Calculated properties

At the transition-state theory on RPBE//r2SCAN+rVV10 level, the etch step (*Ge)2(*GeH)Ge(SH) + HF(g) → (*Ge)2GeF(SH) + *GeH2 (HF breaking the Ge-Ge dimer bond) on SH,H-co-terminated Ge(100)-(2×1), one SH and one H per dimer, with same-side placement of every SH in the row (at a site where one Ge atom starts bonded to S at 2.26, Ge at 2.45, Ge at 2.46, Ge at 2.50 Å, 1.28 nm² cell) (remark: r2SCAN+rVV10 missed its lab check on barriers) shows a lg(r/s⁻¹) per free surface site at 25 °C, starting from the gas at a pressure of 1 Torr of -20.7, a lg(r/s⁻¹) per free surface site at 250 °C, starting from the gas at a pressure of 1 Torr of -10.5, a lg(r/s⁻¹) per free surface site at 600 °C, starting from the gas at a pressure of 1 Torr of -4.9 and a log10 of the rate coefficient in s⁻¹ for crossing the activation barrier from the adsorbed state, 25 °C of -13.6.

According to transition-state theory on HSE06-D3(BJ)//r2SCAN+rVV10 with a ωB97M-V cluster correction, the reaction Ge-O-H* + SiCl4 → Ge-O-SiCl3* + HCl (next cycle's ligand exchange; following O-H* + GeCl4 → O-GeCl3* + HCl and then O-GeCl3* + H2O → O-GeCl2(OH)* + HCl and then O-GeCl2(OH)* + H2O → O-GeCl(OH)2* + HCl and then O-GeCl(OH)2* + H2O → O-Ge(OH)3* + HCl; the grafted Ge is bonded to one O of the surface) on OH-terminated α-cristobalite SiO₂(101) with 4.9 OH nm⁻² as single silanols (1.63 nm² cell) (remark: r2SCAN+rVV10 missed its lab check on barriers; a lower path may exist) has a lg(r/s⁻¹) per vacant site for reaction from the gas phase at 100 °C and 1 Torr of -3.8, a lg(r/s⁻¹) per vacant site for reaction from the gas phase at 200 °C and 1 Torr of -2.8, a lg(r/s⁻¹) per vacant site for reaction from the gas phase at 300 °C and 1 Torr of -2.1, a lg(r/s⁻¹) per vacant site for reaction from the gas phase at 400 °C and 1 Torr of -1.5, a log10(kf/s⁻¹) at 100 °C starting from the adsorbed pre-reaction complex of 1.4 and a log10(kf/s⁻¹) at 200 °C starting from the adsorbed pre-reaction complex of 3.6.

According to transition-state theory on HSE06-D3(BJ)//r2SCAN+rVV10 with a CCSD(T) cluster correction, the etch step (*N)2(*NH)SiH + HCl(g) → (*N)2(*NH)SiCl + H2(g) (HCl replacing H) on β-phase Si₃N₄ (0001) surface functionalized with NH₂ at 6.0 groups/nm² and NH at 6.0 groups/nm² (1.50 nm² cell) (remark: r2SCAN+rVV10 missed its lab check on barriers; a higher saddle may lie on the way) has a log10 of the rate of passage through the TS in s⁻¹ per free site from the gas-phase reactant at 1 Torr and 250 °C of -8.0 and a log10 of the rate of passage through the TS in s⁻¹ per free site from the gas-phase reactant at 1 Torr and 600 °C of -3.5.

At the transition-state theory on r2SCAN+rVV10 level, the reaction Si-H* + Si2Cl6 → Si-Si(SiCl3)Cl2* + HCl (ligand exchange on a hydrogen-ended surface; SiCl3 = trichlorosilyl) on Si(110) with a monolayer of hydrogen (one H bound to each top Si) (1.25 nm² cell) (remark: not checked against measurements) shows a lg(r/s⁻¹) per vacant site for reaction from the gas phase at 100 °C and 1 Torr of -28.7, a lg(r/s⁻¹) per vacant site for reaction from the gas phase at 200 °C and 1 Torr of -22.5, a lg(r/s⁻¹) per vacant site for reaction from the gas phase at 300 °C and 1 Torr of -18.4, a lg(r/s⁻¹) per vacant site for reaction from the gas phase at 400 °C and 1 Torr of -15.6, a log10(kf/s⁻¹) at 100 °C starting from the adsorbed pre-reaction complex of -20.8 and a log10(kf/s⁻¹) at 200 °C starting from the adsorbed pre-reaction complex of -13.7.